Computed values

r2SCAN+rVV10 run on monoclinic Ca2BN [C2/m] finished: quadrupole coupling size (N) = 0.964 MHz, highest NQR line (N) = 0.809 MHz
r2SCAN meta-GGA run on tetragonal MgHfZr2N [P4/mmm] finished: quadrupole coupling size (Hf) = 3437 MHz, highest NQR line (Hf) = 736 MHz, field gradient Vzz (Zr) = -13.0 ×10²¹ V/m², field gradient's asymmetry (Zr) = 0.05, quadrupole coupling size (Zr) = 55.3 MHz, highest NQR line (Zr) = 16.6 MHz